Within DFT (r2SCAN), an In atom (bonded to 6 O at 2.13 to 2.27 Å) in amorphous In-Zn oxide (In:Zn = 2:1) (defect-free, quenched sample 4) (remark: such values missed their lab check, which had only other elements; a learned potential made the glass) is found to have a quadrupole coupling C_Q of ¹¹⁵In of 192 MHz and a field-gradient asymmetry η of 0.36.

An In atom (neighbours O at 2.05, 2.08, 2.09 and 2.22 Å; H at 2.02 Å; nearest metal Zn at 3.15 Å; 2.02 Å from the defect) at an O vacancy holding one H (charge +1; as H on metal; the missing O was bonded to 4 In; nearest metals In at 2.1 Å, In at 2.3 Å, In at 2.3 Å, In at 2.5 Å and In at 3.1 Å) in amorphous InGaZnO_x (In/Ga/Zn molar ratio 3/1/1) was studied in LAK on r²SCAN geometries (remark: such values missed their lab check, which had only other elements; a learned potential made the glass), where its quadrupole coupling C_Q of ¹¹⁵In equals -201 MHz and its field-gradient asymmetry η equals 0.35.

Within HSE06 on r²SCAN geometries, an In atom (bonded to 5 O at 2.08 to 2.29 Å) in amorphous In-Ga oxide (In:Ga = 2:1) (defect-free, quenched sample 7) (remark: such values missed their lab check, which had only other elements; a learned potential made the glass) is found to have a quadrupole coupling C_Q of ¹¹⁵In of 265 MHz.

An In atom (bonded to 5 O; 3.05 Å from the defect) at interstitial H (charge -1; as a hydroxyl; nearest metals In at 2.6 Å, In at 2.8 Å, In at 2.8 Å, In at 2.8 Å and In at 2.8 Å) in amorphous ternary oxide containing indium and zinc in a mole ratio of 5 to 1 was studied in HSE06 on r²SCAN geometries (remark: such values missed their lab check, which had only other elements; a learned potential made the glass; it may ionize in a larger cell; metals trap two of the electrons, and in HSE06 such forms are almost never as stable as charge +1; includes a lasting rearrangement of the glass), where its quadrupole coupling C_Q of ¹¹⁵In equals 228 MHz.

An In atom (bonded to 6 O at 2.07 to 2.39 Å) in amorphous InGaZnO_x (In/Ga/Zn molar ratio 10/1/1) (no defects, quench #7) was studied in HSE06 on r²SCAN geometries (remark: such values missed their lab check, which had only other elements; a learned potential made the glass), where its quadrupole coupling C_Q of ¹¹⁵In equals 274 MHz.

An In atom (bonded to 6 O; to 7 O without the defect; 2.25 Å from the defect) at an O vacancy (charge 0; the missing O was bonded to 3 In and 1 Zn; nearest metals In at 1.8 Å, Zn at 2.1 Å, In at 2.3 Å, In at 2.3 Å and Ga at 3.3 Å) in amorphous InGaZnO_x (In/Ga/Zn molar ratio 2/1/1) was studied in DFT (r2SCAN) (remark: such values missed their lab check, which had only other elements; a learned potential made the glass; the sign means little, as η is near 1), where its quadrupole coupling C_Q of ¹¹⁵In equals 225 MHz and its field-gradient asymmetry η equals 0.95.

An In atom (bonded to 6 O at 2.09 to 2.37 Å) in amorphous ternary oxide containing indium and zinc in a mole ratio of 1 to 3 (no defects, quench #6) was studied in DFT (r2SCAN) (remark: such values missed their lab check, which had only other elements; a learned potential made the glass; the sign means little, as η is near 1), where its quadrupole coupling C_Q of ¹¹⁵In equals 227 MHz and its field-gradient asymmetry η equals 0.98.

An In atom (with a share of the trapped electrons; neighbours O at 2.10, 2.10, 2.29, 2.42 and 2.51 Å; nearest metal In at 2.88 Å; 3.04 Å from the defect) at interstitial H (charge -1; as a hydroxyl; nearest metals Ga at 2.5 Å, In at 2.6 Å, In at 2.7 Å, In at 3.0 Å and In at 3.2 Å) in amorphous InGaZnO_x (In/Ga/Zn molar ratio 2/3/1) was studied in LAK on r²SCAN geometries (remark: such values missed their lab check, which had only other elements; a learned potential made the glass; it may ionize in a larger cell; metals trap two of the electrons, and in HSE06 such forms are almost never as stable as charge +1; the sign means little, as η is near 1), where its quadrupole coupling C_Q of ¹¹⁵In equals 260 MHz and its field-gradient asymmetry η equals 0.91.